{"compound": "CoCuAl", "space_group": "I4mm", "system": "-0.75% uniaxial strain along [100]", "method": "OFR2", "calculated E_gap [eV]": 0.0}
{"compound": "C₂N₂Nb₃V", "space_group": "P3m1", "method": "DFT (r2SCAN)", "bulk modulus K [GPa]": 300}
{"compound": "PSnTi₂", "space_group": "P6₃/mmc", "method": "DFT-PBEsol", "ΔE_f [eV/atom]": -0.9}
{"compound": "FeGeRuTi", "space_group": "F-43m", "method": "DFT-PBEsol", "lowest q = 0 optical phonon frequency ν_opt (minus sign if imaginary) [1/cm]": 225.9, "onset energy of strong light absorption (abs. coeff. 10/μm) [eV]": 0.944, "optical reflectance for 589 nm light [%]": 55.07, "optical constant k at λ = 589 nm": 2.783, "index of refraction at 193 nm": 1.654}
{"compound": "O₇Y₅", "space_group": "C2/m", "method": "DFT (r2SCAN)", "mean atomic volume [A^3/atom]": 14}
{"compound": "OZr₃", "space_group": "R-3c", "system": "+0.75% uniaxial strain along [11-20]", "method": "r2SCAN+SOC", "density of electronic states g(E) within roughly 0.2 eV on either side of the Fermi level [states/eV per atom]": 0.381, "strain energy [meV atom⁻¹]": 0.457, "uniaxial stress (+ tensile, − compressive) [GPa]": 1.089}
{"compound": "KLaSeTe", "space_group": "R3m", "method": "DFT-PBEsol", "VRH shear modulus G [GPa]": 17.76, "VRH Young's modulus [GPa]": 44.58, "elastic stiffness constant C11 [GPa]": 60.67, "elastic stiffness constant C12 [GPa]": 18.35, "elastic stiffness constant C13 [GPa]": 19.07}
{"compound": "Cu₂In₃Ni₆Pd", "space_group": "P3m1", "method": "MS1", "density of electronic states g(E) within roughly 0.4 eV on either side of the Fermi level [states/eV per atom]": 0.772}
{"compound": "K₃NiO₂", "space_group": "P4₂/mnm", "system": "-3% biaxial strain in the (110) plane", "method": "DFT-PBEsol", "spin polarization around the Fermi energy [%]": -98.06, "maximum spin magnetic moment on a single atom [μB]": 0.753, "strain energy [meV atom⁻¹]": 9.567, "half-trace of the in-plane stress tensor (compression negative) [GPa]": -2.502}
{"compound": "HfMgO₃", "space_group": "P4mm", "method": "DFT-PBEsol", "remark": "doubtful: the cell is unstable against strain in DFT", "elastic stiffness constant C11 [GPa]": 238.7, "elastic stiffness constant C12 [GPa]": 28.48, "elastic stiffness constant C13 [GPa]": 103.3, "elastic stiffness constant C33 [GPa]": 146.7, "elastic stiffness constant C44 [GPa]": -71.28}
{"compound": "La3Au3Bi4", "space_group": "I-43d", "system": "at 0.5 GPa", "method": "SOGGA", "calculated E_gap [eV]": 0.4}
{"compound": "Al₂NiS₄", "space_group": "C2/m", "system": "on the lattice of NiCr2S4", "method": "PBEsol+DMFT", "largest screened d-shell local moment in the paramagnetic phase [μB]": 0.663, "highest instantaneous on-site magnetic moment of the d electrons [μB]": 1.177, "ratio of the quasiparticle effective mass to the band mass": 2.197}
{"compound": "Al₄GaNP₄", "space_group": "Imm2", "system": "-2% uniaxial strain along [001]", "method": "HSE06@PBE", "calculated E_gap [eV]": 1.4}
{"compound": "Co₃Ni", "space_group": "P-6m2", "method": "WC", "calculated E_gap [eV]": 0.0}
{"compound": "Fe₃Ni₂", "space_group": "I4/mmm", "method": "r2SCAN+rVV10", "remark": "doubtful: it includes the strain energy of another functional's geometry", "ΔE_f [eV/atom]": 0.0}
{"compound": "BaPtSi₃", "space_group": "I4mm", "system": "-1.5% biaxial strain in the (001) plane", "method": "DFT (r2SCAN)", "remark": "without LO-TO splitting", "highest phonon wavenumber at q = 0 (without LO–TO splitting) [1/cm]": 351}